Simulation summary

With PBEsol+DMFT, we obtain for a Mn-for-Rh substitution (Mn_Rh) in tetragonal La2IrRhP2O2 (P-4m2) (1 in 4) a largest lasting magnetic moment of any d shell in the paramagnetic regime of 0.200 μ_B and a largest instantaneous d-shell magnetic moment of 1.876 μ_B. With hybrid DFT (HSE06), we obtain for a neutral As vacancy in In4PAsSb2 (I-42m) (32-atom cell, from the pure elements) (remark: doubtful: it includes the strain energy of another functional's geometry) an energy of formation of 2.97 eV. Calculations on an Au-for-Ag substitution (Au_Ag) in rhombohedral Sr4Ag (R-3m) (1 in 7) with PET-OMAD-S (machine-learned potential) yield a substitution energy of -1.26 eV. With WC, we obtain for rhombohedral Bi2LaAlO6 (R3) (remark: doubtful: it includes the strain energy of another functional's geometry) a formation energy of -2.12 eV/atom. With PET-OMAD-S (machine-learned potential), we obtain for KPbBi (P63mc) a G_Hill of 9.44 GPa, an E_VRH of 24.09 GPa, an elastic stiffness constant C11 of 32.32 GPa, an elastic stiffness constant C12 of 15.09 GPa, an elastic stiffness constant C13 of 11.57 GPa and an elastic stiffness constant C33 of 23.55 GPa. Calculations on orthorhombic LaCeCuO4 (Cmcm) with DFT-PBEsol (remark: doubtful: the cell and its end members may not have kept one structure) yield an energy of mixing ΔE_mix (reference states: La2CuO4 and Ce2CuO4, both in space group I4/mmm) of -39.09 meV per atom. Calculations on Ti5AlSb2 (I4/mcm) with hybrid DFT (HSE06) yield a calculated band gap of 0.00 eV. Calculations on a sheet of HfSSe (C2/m) (3 layers) with DFT (LDA) yield a conduction band minimum below the vacuum level of 5.40 eV. Calculations on a neutral Zr-on-Bi antisite in Hf3Zr3AlBi2 (P-62m) (27-atom cell) with DFT (r2SCAN) yield an average outward displacement of the defect's nearest neighbors of -0.037 Å and a maximum host-atom displacement Δr_max of 0.141 Å. Calculations on a neutral W-on-Nb antisite (W_Nb) (site 2 of 3) in tetragonal Nb5W3 (P4/mmm) (32-atom cell, Nb-rich) with DFT (r2SCAN) yield an energy of formation of -0.04 eV. With r2SCAN+SOC, we obtain for a neutral vacancy on the Sr sublattice (V_Sr) (site 2 of 2) in orthorhombic SrCu (Pnma) (32-atom cell) a density of electronic states g(E) within roughly 0.4 eV on either side of the Fermi level of 0.535 states/eV per atom. With HSE12, we obtain for rhombohedral In2CoNiSb2(11-20) (R3m) (8.7 Å film) (remark: doubtful: it includes the strain energy of another functional's geometry) a surface energy of 0.87 J/m². Calculations on an Y-for-Ba substitution (Y_Ba) in double perovskite Ba2NiOsO6 (1 in 8) with DFT (r2SCAN) yield a density of electronic states g(E) within roughly 0.4 eV on either side of the Fermi level of 0.306 states/eV per atom, a spin polarisation near the Fermi level of 99.29 %, a net magnetic moment of the simulation cell (spin only) of 17 μ_B and a maximum site-projected spin moment of 1.733 μ_B. With DFT (LDA), we obtain for Ni substituting for Cu in La3Cu4Al4 (I-42m) (1 in 12) a density of electronic states g(E) within roughly 0.4 eV on either side of the Fermi level of 0.619 states/eV per atom. With DFT (r2SCAN), we obtain for a Ti-for-Nb substitution (Ti_Nb) (next to 12 Nb, 1 Pd and 1 W) in tetragonal Nb6WPd (I4/mmm) (1 in 24) a substitution energy of -0.05 eV. Calculations on a (10-10)-oriented film of Mg3RhCu2In3 (about 13 Å thick (on the ordered crystal's own axes), with Hg for the outermost In) with AM05 yield a vacuum work function of 3.54 eV. Calculations on the (110) surface of Nb5Mo4 (I4/mmm) (20.4 Å film) with DFT (r2SCAN) yield a density of electronic states g(E) within roughly 0.2 eV on either side of the Fermi level of 0.768 states/eV per atom. Calculations on orthorhombic ScCu2Si (Cmcm) with DFT-PBEsol yield a density of electronic states g(E) within roughly 0.4 eV on either side of the Fermi level of 0.442 states/eV per atom. With DFT (r2SCAN), we obtain for Sb substituting for Sn (site 5 of 5) in Sn5Ge4Si (Cm) (10% Sb) a lattice parameter a of 14.29 Å, a lattice parameter b of 4.351 Å, a cell parameter along the c axis of 10.58 Å, a mean distance between the dopant and its 4 nearest neighbours of 2.717 Å and a volume change per atom of 1.454 %. Calculations on orthorhombic gadolinium chromite(100) (Pnma) (11.0 Å film) with PBEsol+DMFT (remark: not the ground state) yield a largest lasting magnetic moment of any d shell in the paramagnetic regime of 2.877 μ_B and a largest instantaneous d-shell magnetic moment of 3.027 μ_B. Calculations on La2NbIr4Ge3 (P-4m2) with DFT (r2SCAN) yield a lattice parameter a of 4.235 Å and a cell parameter along the c axis of 10.63 Å. Calculations on tetragonal MnFe4 (I4/mmm) with DFT-PBEsol yield a volume of 10.8 Å³ per atom. With DFT-PBEsol, we obtain for an As-for-Ge substitution (As_Ge) in cubic Fe13Ge3 (Pm-3m) (1 in 6) a substitution energy of 0.16 eV. With DFT (r2SCAN), we obtain for a Ta-for-Nb substitution (Ta_Nb) in A15 triniobium aluminide (1 in 24) a substitution energy of 0.06 eV.